Calculated properties

- ZrNiPt7 (space group Fmm2): N12 (remark: doubtful: it includes the strain energy of another functional's geometry) mixing enthalpy with respect to I4/mmm ZrPt8 and I4/mmm ZrNi8 -22.58 meV per atom